| Crystal | Symmetry | System | Theory | Remark | Result |
|---|---|---|---|---|---|
| Ni2RhAu | P4/mmm | 197Au Mössbauer spectrum | r2SCAN | - | quadrupole splitting (Au) 0.99 mm/s; field gradient Vzz (Au) 9.31 ×10²¹ V/m²; field gradient's asymmetry (Au) 0.00 |
| inverse spinel copper ferrite | #74 | - | r2SCAN+U | - | nearest neighbours (Fe–O) 1.87 Å; nearest neighbours (Cu–O) 1.97 Å |
| Ag3AuSe2 | I4132 | Mn on Ag's site, in the growth that favours it most | r2SCAN with HSE06 band edges | further charges may be stable | formation energy with Fermi level at valence band top (charge +1) -0.05 eV |
| Mn1 Ru4 V5 | #123 | - | r2SCAN + spin-orbit coupling | - | orbital moments (spins along c, Mn) 0.012 μB; orbital moments (spins along a, Mn) 0.013 μB |